formula; theory; result
V lattice-matched in-plane to an Rh(111) substrate; r²SCAN+rVV10; "smaller principal misfit strain relative to its own bcc (110) plane (tensile positive) -10.0 %; larger principal misfit strain relative to its own bcc (110) (tensile positive) 10.3 %; biaxial misfit strain relative to fcc (111) at equal atomic volume (tensile positive) 1.1 %"
V lattice-matched in-plane to an Hf(0001) substrate; r²SCAN+rVV10; "smaller principal misfit strain relative to its own bcc (110) plane (tensile positive) 7.1 %; larger principal misfit strain relative to its own bcc (110) (tensile positive) 31.2 %; biaxial misfit strain relative to fcc (111) at equal atomic volume (tensile positive) 20.2 %"
Os lattice-matched in-plane to an V(110) substrate; r²SCAN+rVV10; "lower principal misfit strain (positive if stretched) (against its own hcp (0001)) -11.0 %; higher principal misfit strain (positive if stretched) (against its own hcp (0001)) 9.0 %; ε∥ relative to bcc (110) at the same atomic volume (+ tensile, − compressive) -1.8 %"
pseudomorphic Fe on Os(0001); r²SCAN+rVV10; "smaller principal misfit strain relative to its own bcc (110) plane (tensile positive) -4.4 %; larger principal misfit strain relative to its own bcc (110) (tensile positive) 17.1 %; biaxial misfit strain relative to fcc (111) at equal atomic volume (tensile positive) 7.4 %"